CaY2Te3 (space group P-3m1), (11-20) surface, 4.4 Å film
functional: SevenNet-0 (machine-learned potential)
surface energy: 0.36 J/m²

rhombohedral VZrHf₂N₄(112̄0) surface (space group R3m, rhombohedral), 4.7-Å-thick slab
functional: PET-MAD-S 1.6 (machine-learned potential)
surface energy: 2.83 J/m²

orthorhombic Zn₂MgTe₃(110) surface (space group C222₁, orthorhombic), 5.9-Å-thick slab
functional: HISS
remark: doubtful: it includes the strain energy of another functional's geometry
surface energy: 0.37 J/m²

monoclinic Sc₃AsSe₂(010) surface (space group C2/m, monoclinic), 5.7-Å-thick slab
functional: vdW-DF2
remark: doubtful: it includes the strain energy of another functional's geometry
surface energy: 1.06 J/m²

monoclinic Pb₄STe₃(100) surface (space group C2/m, monoclinic), 21.8-Å-thick slab
functional: DFT (r2SCAN)
surface energy: 0.40 J/m²

MoFe2Pt3 (space group P4/mmm), (110) surface, 3.8 Å film
functional: PBEsol+SOC
surface energy: 2.54 J/m²

monoclinic Cu₄BaP₂(110) surface (space group C2/m, monoclinic), 3.8-Å-thick slab
functional: HSEsol+SOC
remark: doubtful: it includes the strain energy of another functional's geometry
surface energy: 0.90 J/m²

tetragonal Ga₄PdSc₅(110) surface (space group P4/mmm, tetragonal), 9.4-Å-thick slab
functional: DFT (r2SCAN)
surface energy: 1.29 J/m²

W5Mo7 (space group C2/m), (100) surface, 6.7 Å film
functional: MACE-MPA-0 (machine-learned potential)
surface energy: 3.02 J/m²

rhombohedral AgBa₂Si(112̄0) surface (space group R3m, rhombohedral), 9.1-Å-thick slab
functional: LDA (VWN)
remark: doubtful: it includes the strain energy of another functional's geometry
surface energy: 0.60 J/m²

rhombohedral CdPb₃S₂Se₂(112̄0) surface (space group R3̄m, rhombohedral), 10.4-Å-thick slab
functional: hybrid DFT (HSE06)
surface energy: 0.31 J/m²

rhombohedral NbZnF₆(112̄0) surface (space group R3̄, rhombohedral), 10.5-Å-thick slab
functional: DFT (r2SCAN)
surface energy: 0.60 J/m²